DFT results

## (NO2)B2F7 in C2/c
r2SCAN+rVV10 results
calculated VBM–CBM gap: 4.50 eV